DFT results

Q: What does optB88-vdW//rev-vdW-DF2 give for the reaction Co(iPr-amd)2* → Co(CH3CH(CH3)NC(CH2)NCH(CH3)CH3)(iPr-amd)* + H* on Si-terminated CoSi2(111) precovered with 4.0 CH3 per nm² (1.49 nm² cell, iPr-amd: N,N'-diisopropylacetamidinate) (remark: the same calculation in rev-vdW-DF2 missed its lab check on clean surfaces' barriers; the clean surface was searched harder than the layer; it binds differently on the clean surface)?
A: The ΔΔE_TS (covered − clean, each vs. gas phase) is 1.57 eV.

Q: What does ωB97M-V//ωB97X-D3(BJ) give for gaseous Ni(CO)2(NCMe) (name: (acetonitrile)dicarbonylnickel)?
A: The C-centred 2p character of the orbital holding the additional electron in the structurally relaxed anion is 52 %, the O-centred 2p character of the orbital holding the additional electron in the structurally relaxed anion is 16 %, the N-centred 2p character of the orbital holding the additional electron in the structurally relaxed anion is 10 %, the Ni-centred 3d character of the orbital holding the additional electron in the structurally relaxed anion is 6 % and the proportion of the added electron's orbital lying outside the occupied shells of the free atoms at the optimized anion geometry is 13 %.

Task: estimate the r2SCAN on HSE06 geometries result for Co_Hf in ordered Hf0.5Zr0.5O2 (Pc) (polar orthorhombic phase, Hf and Zr in alternate (001) planes, charge -1, spin 2, about C1 symmetry, nucleus: Hf with 7 O at 2.02 to 2.31 Å, 3.7 Å from the atom with the most spin).
Answer: Voronoi spin population of the atom 0.005 electrons

Q: What does PBEsol on rescaled r2SCAN geometries give for the V_Al–P complex in tetragonal TiAl3 (I4/mmm) (lowest-energy Al site) (remark: not checked against measurements)?
A: The log10 of the vacancy-to-host-atom ratio at which half of the phosphorus is trapped at 100 °C is -63.2, the log10 of the vacancy-to-host-atom ratio at which half of the phosphorus is trapped at 400 °C is -35.3 and the log10 of the vacancy-to-host-atom ratio at which half of the phosphorus is trapped at 800 °C is -22.4.

Q: What does rev-vdW-DF2 give for the In adatom on free-standing penta-PdSe2 monolayer (remark: not checked against measurements)?
A: The binding energy of the free neutral atom to the sheet (positive if bound) is 1.92 eV.

Q: What does r2SCAN+rVV10 give for a surface Ru atom (bonded to 9 Ru, and to I of the adsorbate; 1.2 Å below the adsorbate-free surface's top heavy atom; one of 3 alike) beside intact adsorbed SiI4 on Ru(0001), with a quarter layer of O in hcp hollows (2×2) (coverage 0.99 per nm²) (remark: at best metastable, as a reacted form is lower)?
A: The minimum bond distance r_min(Ru–Ru) is 2.59 Å, the longest Ru-Ru bond distance is 2.73 Å and the Ru(surface)-I(adsorbate) bond distance is 2.76 Å.

Q: What does BEEF-vdW on rev-vdW-DF2 geometries give for an ordered monolayer of the amine C8H19N (R-NH2 → RNH2*, R = octyl) on bare rutile SnO2(110) (4.66 molecules per nm², 2 per cell) (remark: this kind of calculation missed its lab check; sensitive to the slab's thickness; such changes were mostly too negative; not every molecule is bonded to the surface)?
A: The work function change upon coating (vacuum level shift, no band bending) is -2.07 eV.

Task: estimate the RPBE on r2SCAN geometries result for Sc diffusing by the vacancy mechanism in cubic PtAl2 (Fm-3m) (substituting for Al, as a complex with a vacant Al site) (remark: not checked against measurements; activation energies built on it missed their lab check).
Answer: Em (3D) 0.89 eV and energy of the highest solute–vacancy exchange transition state above the lowest-energy solute–vacancy pair 0.39 eV